DFT results

According to HSE06 (relaxed in HSE06), an O vacancy holding two H in amorphous InGaZnO4 (cooled at 3 K/ps) (mean over sites) (remark: a learned potential made the glass; not checked against measurements) has an energy of reaction per H for incorporation of H from H2 gas into the vacancy, q = 0 before and 0 after filling, EF at CBM (negative = exothermic) of 0.21 eV and an energy of reaction per H for incorporation of H from H2 gas into the vacancy, q = +2 before and 0 after filling, EF at CBM (negative = exothermic) of 0.15 eV. At the HSE06 level, an O vacancy holding one H in amorphous Ga-Zn oxide (Ga:Zn = 2:1) (mean over sites) (remark: a learned potential made the glass; not checked against measurements) shows an energy of reaction per H for incorporation of H from H2 gas into the vacancy, q = 0 before and +1 after filling, EF at CBM (negative = exothermic) of 0.14 eV and an energy of reaction per H for incorporation of H from H2 gas into the vacancy, q = +2 before and +1 after filling, EF at CBM (negative = exothermic) of -0.92 eV.